DFT results

| Crystal | Space group | Functional | Result |
|---|---|---|---|
| K3LaEr2Se6 | C2/m | r²SCAN+rVV10 | mean K Bader volume 21.4 Å³; mean La Bader volume 21.8 Å³; mean Er Bader volume 15.9 Å³; mean Se Bader volume 38.8 Å³ |
| Au4CaCd2 | I4/mmm | r²SCAN | mean Ca Bader volume 13.8 Å³; mean Au Bader volume 23.8 Å³; mean Cd Bader volume 16.6 Å³ |
| Ba2InMg | Cmcm | r²SCAN | mean Ba Bader volume 34.9 Å³; mean Mg Bader volume 25.6 Å³; mean In Bader volume 59.5 Å³ |
| C15H14BrNO | P-1 | r²SCAN+rVV10 | mean C Bader volume 10.2 Å³; mean H Bader volume 6.3 Å³; mean O Bader volume 14.8 Å³; mean N Bader volume 11.1 Å³; mean Br Bader volume 37.3 Å³ |
| AgGaTe2 | R3m | r²SCAN+rVV10 | mean Ag Bader volume 24.5 Å³; mean Ga Bader volume 20.0 Å³; mean Te Bader volume 39.3 Å³ |
| Hf6PdGe2 | P-62m | r²SCAN | mean Hf Bader volume 17.3 Å³; mean Pd Bader volume 23.8 Å³; mean Ge Bader volume 24.3 Å³ |
| CdCl6LaRb | P-31c | r²SCAN+rVV10 | mean Rb Bader volume 29.1 Å³; mean La Bader volume 21.0 Å³; mean Cd Bader volume 15.9 Å³; mean Cl Bader volume 36.2 Å³ |
| CFLa2 | R-3m | r²SCAN | mean La Bader volume 22.9 Å³; mean C Bader volume 19.0 Å³; mean F Bader volume 13.7 Å³ |
| Cu2SrZn10 | Fmmm | r²SCAN | mean Sr Bader volume 17.5 Å³; mean Cu Bader volume 14.0 Å³; mean Zn Bader volume 15.4 Å³ |
| Al2HfLaNi4 | P-6m2 | r²SCAN | mean La Bader volume 22.6 Å³; mean Hf Bader volume 13.7 Å³; mean Ni Bader volume 18.9 Å³; mean Al Bader volume 8.9 Å³ |
| EuKO9P3 | P-6c2 | r²SCAN | mean K Bader volume 21.0 Å³; mean Eu Bader volume 19.6 Å³; mean P Bader volume 3.0 Å³; mean O Bader volume 18.3 Å³ |
| Fr2I6LiLu | Fm-3m | r²SCAN+rVV10 | mean Fr Bader volume 45.3 Å³; mean Li Bader volume 4.2 Å³; mean Lu Bader volume 15.1 Å³; mean I Bader volume 50.5 Å³ |
| Co3Ni2Y | P6/mmm | r²SCAN | mean Y Bader volume 14.1 Å³; mean Co Bader volume 13.7 Å³; mean Ni Bader volume 13.3 Å³ |
| Fe2NP2Sr2 | C2/m | r²SCAN | mean Sr Bader volume 18.0 Å³; mean Fe Bader volume 12.1 Å³; mean P Bader volume 26.9 Å³; mean N Bader volume 14.9 Å³ |
| K2SnTe4U | P2/m | r²SCAN+rVV10 | mean K Bader volume 22.6 Å³; mean U Bader volume 23.4 Å³; mean Sn Bader volume 25.9 Å³; mean Te Bader volume 48.7 Å³ |
| C14H10ClNO2 | P-1 | r²SCAN+rVV10 | mean C Bader volume 10.1 Å³; mean H Bader volume 6.3 Å³; mean O Bader volume 15.5 Å³; mean N Bader volume 10.8 Å³; mean Cl Bader volume 28.7 Å³ |
| Ca2In8Pd | P4/mmm | r²SCAN | mean Ca Bader volume 14.3 Å³; mean Pd Bader volume 21.9 Å³; mean In Bader volume 27.3 Å³ |
| Br3Hg2Te | P21/c | r²SCAN+rVV10 | mean Hg Bader volume 24.9 Å³; mean Te Bader volume 32.0 Å³; mean Br Bader volume 34.2 Å³ |
| CuIn5Rh6 | Cmmm | r²SCAN | mean Rh Bader volume 17.6 Å³; mean Cu Bader volume 12.0 Å³; mean In Bader volume 14.5 Å³ |
| Sc5NS4 | I4/mmm | r²SCAN | mean Sc Bader volume 10.5 Å³; mean N Bader volume 17.4 Å³; mean S Bader volume 24.1 Å³ |
| Y6CO2N3 | C2/m | r²SCAN | mean Y Bader volume 13.4 Å³; mean C Bader volume 18.8 Å³; mean O Bader volume 14.4 Å³; mean N Bader volume 16.1 Å³ |
| Cu3O4V | I-42m | r²SCAN | mean Cu Bader volume 12.0 Å³; mean V Bader volume 7.7 Å³; mean O Bader volume 12.0 Å³ |
| AlGaIrRh | F-43m | r²SCAN | mean Rh Bader volume 17.6 Å³; mean Ir Bader volume 21.6 Å³; mean Ga Bader volume 10.1 Å³; mean Al Bader volume 4.6 Å³ |
| HgI8Tl2 | C2/m | r²SCAN+rVV10 | mean Hg Bader volume 23.3 Å³; mean Tl Bader volume 26.7 Å³; mean I Bader volume 47.8 Å³ |